We ran r2SCAN meta-GGA on Ti3ZnN [P4/mbm] and found that its E$_{f}$ is -0.98 eV per atom.